PBEsol+SOC predicts that CoCrMn2(110) in P4/mmm (4.0 Å thick film) (remark: doubtful) has a WF of 4.77 eV. HSE03 predicts that the (10-10) face of kotulskite (palladium monotelluride) in P63/mmc (7.2 Å thick film) (remark: doubtful: it includes the strain energy of another functional's geometry) has an E_surf of 0.35 J/m^2. r2SCAN gives a neutral missing Ga atom in Ga2N4SnZn in Pmm2 (32 atoms per supercell) an avg. 1NN radial relaxation around the defect (+ outward, − inward) of 0.265 Å and a maximum host-atom displacement Δr_max of 0.347 Å. r2SCAN+SOC predicts that AlTi8 in I4/mmm has an average DOS within approximately ±0.4 eV of the Fermi level of 1.225 states/eV per atom. r2SCAN predicts that Cd4S4SeZn(11-20) in R3m (8.2 Å thick film) has a conduction band minimum below the vacuum level of 4.09 eV. r2SCAN predicts that the (001) face of SnO2 (stannic oxide) in Fd-3m (4.5 Å thick film) has a mean distance to the closest neighbouring atom of 2.042 Å, a distance between the top and bottom atomic planes of the slab of 2.598 Å and a minimum interatomic distance of 2.010 Å. r2SCAN predicts that a neutral missing Zr atom (4-fold site) in GeZr3 in P1 (32 atoms per supercell) has an average DOS within approximately ±0.4 eV of the Fermi level of 0.950 states/eV per atom. vdW-DF-cx gives Ge5Y2(100) in Pmmn (9.7 Å thick film) a WF of 3.79 eV. HISS predicts that NiRu4Zr5(101) in P4/mmm (9.5 Å thick film) has a WF of 3.57 eV. optB86b-vdW predicts that a substitutional Mo impurity at the Mn site in AsFeMn in F-43m (site fraction 1/8) (remark: doubtful: it includes the strain energy of another functional's geometry) has an energy of substitution of -0.75 eV. r2SCAN+rVV10 gives a neutral missing Si atom (site 6 of 6) in SiSn in Pmm2 (supercell of 24 atoms, under silicon-rich conditions) a formation energy of 3.03 eV. r2SCAN gives the (100) surface of Cs2MgSnTe4 in I-42m (4.5 Å film) an ionisation energy of 5.35 eV.